First-principles data

[vdW-DF] Sr2Y2Ag2SeSTe4 in Amm2: calculated band gap E_g = 1.05 eV
[DFT (r2SCAN)] CoSi in C2/m: atomic volume = 11.5 Å3/atom
[DFT (PBEsol)] orthorhombic Cu3Ge: calculated band gap E_g = 0.00 eV
[DFT (r2SCAN)] Pt2Mo-type VNi2: ΔH_f = -0.23 eV per atom